First-principles data

InGaZnO4 in P2/m, interstitial O next to interstitial O, with its cations ordered, net spin 0 μB at charge +2 and 1 μB at charge +1, in a metastable form at charge +2 by DD-r²SCAN (remark: a lower electronic state was found; one charge is never the lowest (negative U); the pair isn't bound at some charges; one vibration describes it poorly; such values missed their lab check) -> Huang Rhys factor (charge +2, from the geometry of charge +1) 39, effective phonon energy (charge +2, along the +2/+1 configuration coordinate) 34 meV, effective phonon energy (charge +1, along the +2/+1 configuration coordinate) 36 meV
monoclinic hafnium(IV) oxide, oxygen-site arsenic (As(O)), 3-fold O site, q = +5, relaxed to an off-site As_i–V_O-like geometry, no phonon–carrier scattering, defect density 1e20 cm⁻³ by HSE06 (partly with r²SCAN force constants) + T-matrix and Boltzmann transport (remark: the same calculation in r2SCAN missed its lab check on dopants that give free carriers; the host's anharmonic force constants fit less well than usual) -> mean phonon-defect scattering rate from the mass change alone (1.5 THz) 0.17 ns⁻¹, mean phonon-defect scattering rate from the mass change alone (2 THz) 0.68 ns⁻¹, mean phonon-defect scattering rate from the mass change alone (3 THz) 18 ns⁻¹, mean phonon-defect scattering rate from the mass change alone (4 THz) 14 ns⁻¹, mean phonon-defect scattering rate from the mass change alone (6 THz) 26 ns⁻¹, mean phonon-defect scattering rate from the mass change alone (8 THz) 40 ns⁻¹
ordered Hf0.5Zr0.5O2 in Pc, hafnium-site titanium neighboring the hydrogen interstitial (Ti(Hf)–H(i)), polar orthorhombic phase, Hf and Zr in alternate (001) planes, charge +1, atom: O with 1 H at 0.97 Å, 1 Ti at 2.12 Å, 1 Hf at 2.29 Å and 1 Zr at 2.39 Å, 1.0 Å from the defect by r²SCAN ΔSCF (remark: such values missed their lab check) -> core-level O 1s binding-energy shift (relative to the same site in the perfect crystal) 2.24 eV, core-level O 1s binding-energy shift (relative to the mean over O's sites in the perfect crystal) 2.02 eV, initial-state part of the O 1s shift (relative to the same site in the perfect crystal) 1.72 eV, final-state (screening) part of the O 1s shift (relative to the same site in the perfect crystal) 0.52 eV
Al diffusion along the Σ13 (510)[001] symmetric tilt grain boundary in bcc Mo by DFT (PBEsol) (remark: the same calculation in r2SCAN missed its lab check; may depend on the cell's width) -> activation energy in the easiest direction minus the bulk's -1.67 eV, activation energy in the easiest direction minus the bulk's, plus the segregation energy -1.93 eV
clean alpha-Al2O3 (0001), band of the C-H stretch of CH3 bonded to N (the higher in wavenumber of 2 such; 2 modes per cell) at the reacting site after the step SiMe2(NMe2)2 → SiMe2(NMe2)* + NMe2*, slab model with a cell area of 1.4 nm² by r²SCAN+rVV10 (remark: not checked against measurements; other bonds also changed, which the equation doesn't show; the product may have lower forms) -> infrared intensity (per cell, field normal to the surface) 9.6 km/mol
polar o-Hf0.25Zr0.75O2 with 6.25% of the cations replaced by Ti, stress-free, single Zr23Hf7Ti2O64 special quasirandom structure, lowest-barrier path found without constraints for polarization reversal in 32 formula units by HSE06 on r²SCAN+rVV10 geometries (remark: the saddle is unconfirmed) -> calculated band gap (at the transition state) 5.0 eV
TaSi2 (tantalum disilicide) in P6_222, V_Ta–C complex by DFT (r2SCAN) (remark: not checked against measurements) -> log10 of the vacancies per host atom needed to trap half of the C (100 °C) -15.1, log10 of the vacancies per host atom needed to trap half of the C (400 °C) -8.8, log10 of the vacancies per host atom needed to trap half of the C (800 °C) -5.9
4H-polytype SiC(0001) otherwise covered by H, reaction PH3(g) → PH2* + H* (dissociative adsorption) at two neighbouring top atoms (bare Si and bare Si), 0.98 nm² simulation cell by rev-vdW-DF2//r²SCAN+rVV10 (remark: r2SCAN+rVV10 missed its lab check on barriers; a spin crossing wasn't calculated) -> activation barrier (from the adsorbed state) 0.07 eV, reverse barrier 2.16 eV
interstitial H inside the layer in free-standing monolayer GaSe by hybrid DFT (HSE06) (remark: such sites, shapes and spins missed their lab check) -> net spin moment (charge +1) 0.0 μB, distance from the H atom to its nearest neighbour, Ga (charge +1) 1.70 Å, Bader charge of the H atom (charge +1) -0.46 e, net spin moment (charge 0) 1 μB, distance from the H atom to its nearest neighbour, Ga (charge 0) 1.89 Å, Bader charge of the H atom (charge 0) -0.39 e
bare Ag(100) following oxygen adsorption, 6.0 × 10¹⁴ cm⁻² O added, in-plane supercell area: 1.33 nm2 by r²SCAN+rVV10 (remark: this method missed its lab check on level shifts) -> work function 5.10 eV, change in work function from the unmodified surface 0.83 eV
interstitial Ge in amorphous TiB2, geometry-optimized from the largest cavities, site average by DFT (r2SCAN) (remark: this method missed its lab check; a learned potential made the glass; other atoms move most in some hops; the glass settled further at some sites; an estimate, as the glass settled further at some sites; some hops end in hardly any well; some hops don't start from their lowest state; single hops understate the barrier to diffusion) -> solution energy at the easiest hop's saddle (against bulk Ge) 2.98 eV
Co in Fm-3m, adsorbed atomic C on the (111) surface, unreconstructed, with the B step (close-packed, with a triangular microfacet), on the vicinal (332) surface with terraces 11.3 Å wide, one C per 7.3 Å of step by r²SCAN+rVV10 on rescaled PBEsol geometries (remark: this method missed its lab check; a single point with large forces left, so relaxing it would change the energy) -> binding energy to the step (from its best terrace site to its best step site, positive if it gathers at steps) 0.61 eV, change in the step energy per length (on moving the C from the terrace to the step) -81 meV/Å, log10 of the ratio of its best step site's occupancy to its best terrace site's (dilute Boltzmann estimate at 25 °C) 10.2, log10 of the ratio of its best step site's occupancy to its best terrace site's (dilute Boltzmann estimate at 200 °C) 6.4, log10 of the ratio of its best step site's occupancy to its best terrace site's (dilute Boltzmann estimate at 400 °C) 4.5
single La impurity atom in a borosilicate glass of composition four B to 15 Si, in charge state +2, E_F = (E_VBM + E_CBM)/2, averaged over the most favourable site per cell by DD-PBE0 on r²SCAN geometries (remark: not checked against measurements; the glass is a bond-switching model) -> solution energy (against a free La atom) -5.29 eV
zircon (ZrSiO4), zirconium vacancy neighboring the hydrogen interstitial (V(Zr)–H(i)), charge -1, C1 symmetry, local vibrational mode: the highest of 3, mainly a stretch of O-H by RPBE at r²SCAN's lattice -> harmonic wavenumber 3441 cm-1
adsorbate-free W(110), C atom (bonded to H, 2 C and Ru, and to W of the surface) of intact adsorbed (benzene)(1,3-cyclohexadiene)ruthenium, surface coverage 0.88 nm⁻² by RPBE ΔSCF on r²SCAN+rVV10 geometries (remark: its lab check passed, but had no case like this; partly dissociated, with a bond stretched by over 18%) -> core-level C 1s binding energy (from the Fermi level, calibrated to one measured line) 284.47 eV
substitutional Zr on the Ni site 3.8 Å below the Ni-terminated δ-Ni2Si(100) surface, lattice parameters b < a < c by rev-vdW-DF2 (remark: this method missed its lab check on pure metals; the clean slab may be magnetic; a whole plane shifted sideways, so it may depend on the slab's size) -> substitution energy (Zr taken from solid Zr, Ni returned to ferromagnetic solid Ni) 0.99 eV
a-SiO2 with an areal fluorine density of 4.1×10¹⁴ cm⁻², etch step (*O)3SiF + H(g) → (*O)2SiHF + *O• (H• breaking the Si-O back bond, from the Si side), initial first coordination shell of one Si: F at 1.56 Å and O at 1.61, 1.62, 1.63 Å, in-plane cell area 1.45 nm² by HSE06-D3(BJ)//r²SCAN+rVV10 with a ωB97M-V cluster correction (remark: r2SCAN+rVV10 missed its lab check on barriers; one patch of a glass that a learned potential made; one site of one small amorphous model; semilocal DFT tends to lower or remove radicals' barriers; the surface is metastable, as it has a lower form) -> activation barrier (from the adsorbed state) 2.72 eV, transition-state energy (relative to the separated reactants) 2.74 eV, reverse barrier 1.70 eV, overall barrier (largest rise from any state to a later one) 2.74 eV
gas-phase dissociative electron attachment e⁻ + Co(acac)(C4H6) → Co(acac)⁻ + 1,3-C4H6, acac: acetylacetonato, ligand: butadiene by ωB97M-V//ωB97X-D3(BJ) (remark: not checked against measurements; spin-contaminated) -> thermochemical threshold energy at 0 K 1.57 eV
Rh (elemental rhodium) in Fm-3m, surface step with line direction [1-12] on the (110) plane, obtained from the unreconstructed stepped (7 5 -1) surface with single-layer steps and 6.5 Å terraces by DFT (PBEsol) (remark: rough, as it depends on the slab's thickness; such dipoles came out smaller than the few measured ones) -> step dipole moment per period (positive if it lowers the work function) -0.019 D
a shorted capacitor of polar (Pca21) Hf0.5Zr0.5O2 (111) between Rh(111) electrodes, 6 cation planes thick, ordered alloy, fcc Rh strained to fit the film, abrupt single-domain model, polarization counted from cubic fluorite, with 1 O added for each outermost cation at its top interface, polarized toward the top interface by PBEsol on r²SCAN+rVV10 geometries (remark: the same calculation in HSE06 missed its lab check) -> electron barrier (interface that the polarization points away from) 1.89 eV, electron barrier (interface that the polarization points toward) 2.57 eV, hole barrier (interface that the polarization points away from) 2.14 eV, hole barrier (interface that the polarization points toward) 1.47 eV
zinc blende gallium monophosphide, phosphorus-site sulfur neighboring a gallium vacancy (S(P)–V(Ga)), charge 0, spin 1, about C3v symmetry, nucleus: Ga with 4 P at 2.36 to 2.38 Å, 2.36 Å from the atom with the most spin, mean of 6 alike by hybrid DFT (HSE06) (remark: rough, as it's sensitive to the k-mesh; the isotropic part lacks core polarization) -> isotropic ⁶⁹Ga hyperfine coupling a -10.8 MHz, axial ⁶⁹Ga hyperfine coupling b (A∥ = a + 2b) 3.18 MHz
Ru (elemental ruthenium) in P6_3/mmc, pair of substitutional aluminum (replacing ruthenium) and interstitial nitrogen atoms, 96-site supercell, pair separation 1.99 Å, 2 common host neighbors, N coordinated by 5 Ru by DFT (r2SCAN) -> shortest N-Ru distance 2.00 Å
amorphous In-Ga oxide (In:Ga = 3:1), O atom (bonded to 3 In; 2.65 Å from the defect) at interstitial H (charge -1; as a hydroxyl; nearest metals In at 2.3 Å, In at 2.4 Å, In at 2.7 Å, In at 2.9 Å and In at 2.9 Å) by HSE06 on r²SCAN geometries (remark: such values missed their lab check; a learned potential made the glass; metals trap two of the electrons, and in HSE06 such forms are almost never as stable as charge +1) -> quadrupole coupling C_Q of ¹⁷O 3.86 MHz
reaction of H3O⁺(aq) with the WO3 model cluster WO2(OH)-OWO2OH that hydrolyzes the W–O bond, with 3 extra water molecules treated explicitly, 1 mol L⁻¹ etchant, via hydrolysis by B3LYP-D4/C-PCM (remark: this method missed its lab check; the metal has fewer neighbors than in many solids, so may react far more easily than its film; the metal may hold too few waters; ωB97M-V's barriers on metals are below measured ones; forms with a further bridge, which can be much lower, were left out) -> Gibbs energy rise at 25 °C (between the two points that set ωB97M-V's barrier) 31.4 kJ/mol